Simulation summary

AgPt (#59) was studied in HSEsol, where its calculated band gap equals 0.0 eV.
Within optPBE-vdW, MoCr4 (#166) (with the lattice vectors of V4Mo) is found to have a calculated band gap of 0.0 eV.
Within HSE06+D3, CClF3 (Cmc21) (at 3 GPa) is found to have a calculated band gap of 8.8 eV.
Cu2BaP2 (#129) (under biaxial strain of +3% in the (001) plane) was studied in MS-B86bl, where its calculated band gap equals 0.0 eV.
Within hybrid DFT (HSE06), Pd2ZrLaGe2 (#164) is found to have a calculated band gap of 0.0 eV.
Within WC, LuSiO (#166) (strained +2.25% in shear between [11-20] and [1-100]) is found to have a calculated band gap of 0.5 eV.
Within hybrid DFT (HSE06), Ir2SrSi2 (#139) (ε_[100] = +3%, uniaxial) is found to have a calculated band gap of 0.0 eV.
Ca2BaNP (#123) (P = 4.5 GPa) was studied in HSE12s, where its calculated band gap equals 0.4 eV.
ordered Sr0.5Ca0.5O2 (#5) was studied in RS-DDH, where its calculated band gap equals 6.2 eV.
Within HISS, Ni2BaGe (#194) is found to have a calculated band gap of 0.0 eV.
Within r2SCAN+D3(BJ), C6Br6 (P21/c) is found to have a calculated band gap of 2.6 eV.
Within hybrid DFT (HSE06), LiLu2RuO6 (C2/m) is found to have a calculated band gap of 2.1 eV.